With ωB97M-V//ωB97X-D3(BJ), we obtain for gaseous Cu(nacnac)(CNMe) (name: (N,N'-dimethyl-2,4-pentanediiminato)(methyl isocyanide)copper) a N 2p share of the orbital emptied by vertical ionization of 47 %, a C 2p share of the orbital emptied by vertical ionization of 44 %, a H 1s share of the orbital emptied by vertical ionization of 6 % and a root-mean-square radius of the orbital emptied by vertical ionization of 2.1 Å.
Calculations on gaseous AlCl2(iPr-amd) (name: dichloro(N,N'-diisopropylacetamidinato)aluminium) with ωB97M-V//ωB97X-D3(BJ) yield a N 2p share of the orbital emptied by vertical ionization of 84 %, a C 2p share of the orbital emptied by vertical ionization of 9 % and a root-mean-square radius of the orbital emptied by vertical ionization of 1.9 Å.
With ωB97M-V//ωB97X-D3(BJ), we obtain for gaseous Mn(iPr-amd)2 (name: bis(N,N'-diisopropylacetamidinato)manganese) (remark: spin-contaminated) a N 2p share of the orbital emptied by vertical ionization of 84 %, a C 2p share of the orbital emptied by vertical ionization of 6 % and a root-mean-square radius of the orbital emptied by vertical ionization of 1.9 Å.